Computed values

Calculations on Al₅Ta₃ in Pmmm, orthorhombic ((010) in-plane biaxial strain of -1.2%) with DFT (r2SCAN) yield a longest Al–X distance (X = first-shell neighbor) of 2.990 Å and a perpendicular strain ε⊥ along the (010) normal of 1.340 %.

Calculations on La2InAl2Sb in Imm2 with DFT-PBEsol yield a longest Al–X distance (X = first-shell neighbor) of 2.637 Å.

With DFT-PBE, we obtain for Al₃BN₄ in Pm, monoclinic (pressurized to 8 GPa) a longest Al–X distance (X = first-shell neighbor) of 1.937 Å and a volumetric strain of -3.429 %.

With DFT-PBEsol, we obtain for AlIn₄N₈Y₃ in C222, orthorhombic (uniaxially strained by +1.5% along [100]) a longest Al–X distance (X = first-shell neighbor) of 2.263 Å and a mean transverse normal strain of -0.346 %.

Calculations on AlN₂Sc in Cm, monoclinic ((010) in-plane biaxial strain of -1%) with DFT (r2SCAN) yield a longest Al–X distance (X = first-shell neighbor) of 1.957 Å.

With DFT-PBE, we obtain for Al₃As₂Ga₂P₃ in Cm, monoclinic ((100) in-plane biaxial strain of -4.5%) a longest Al–X distance (X = first-shell neighbor) of 2.452 Å and a perpendicular strain ε⊥ along the (100) normal of 3.054 %.

Calculations on Al4PAs2Sb in Pmm2 (+0.5% uniaxial strain along [001]) with DFT-PBEsol yield a longest Al–X distance (X = first-shell neighbor) of 2.613 Å and a mean transverse normal strain of -0.166 %.

With DFT (LDA), we obtain for AlGaLa₂O₆ in C2/m, monoclinic ((001) in-plane biaxial strain of -0.5%) a longest Al–X distance (X = first-shell neighbor) of 1.883 Å and a perpendicular strain ε⊥ along the (001) normal of 0.327 %.